Simulation summary

compound  symmetry  functional  magnetic moment [μB/atom]
GdMnO3  Pnma  PBE0  0.60
Fe2P-type dinickel phosphide  -  optB86b-vdW  0.00